First-principles data

Formula; Space group; Method; Average distance d_avg from La to the 7 nearest atoms [Å]; Average distance d_avg from Y to the 7 nearest atoms [Å]
La3YSn4; Cm, monoclinic; DFT-r2SCAN; 3.376; 3.351